## InGa4PSb4 (R3m), (11-20) surface, 8.6 Å film
hybrid DFT (HSE06) results
calculated E_g (direct): 1.492 eV

## Li2ZnGeO4 (Pmn21), (110) surface, 8.2 Å film
HISS results
electron affinity: 2.0 eV

## C2 Hf1 Ta2 (Immm), neutral Ta vacancy, 35-atom cell
r2SCAN+SOC results
DOS within ~0.4 eV of E_F: 0.319 states/eV per atom

## Cl2 F1 La1 (Cmcm)
rVV10 results
atomic volume: 24 A^3/atom